First-principles data

Formula	Symmetry	Method	Energy of formation [eV/atom]
AuGe2Pd	Pmn21	PET-OMat-S (machine-learned potential)	-0.2